r2SCAN+rVV10 predicts that Mn2TaSe6 [R-3] has a formation energy per atom of -0.7 eV per atom.